Simulation summary

We ran r2SCAN on SrRh2Be4P2 (space group P4/mmm, tetragonal) (element: Rh) and found that its average screening contribution to the Rh 3d5/2 shift is 0.48 eV. When BaRh2P2 (space group I4/mmm) (element: Rh) is calculated with r2SCAN, the average screening contribution to the Rh 3d5/2 shift is 0.13 eV.